{"compound": "monocation [Zn(C₆H₅O₂)(H₂O)₄]⁺ in water solution", "system": "octahedral, singlet, ligand bound by 1 phenolic O and 1 phenolic OH, protonated at coordinated phenolic O; ligand, in any protonation state: catecholate", "method": "B3LYP-D4/C-PCM with 12 explicit outer waters", "mean bond length from Zn to the ligand's phenolic O [Å]": 2.062, "mean bond length from Zn to the ligand's phenolic OH [Å]": 2.168, "average zinc–water bond length [Å]": 2.145, "number of H-bonds donated to outer-shell waters": 8, "number of hydrogen bonds donated to the solute by outer-shell water molecules": 4}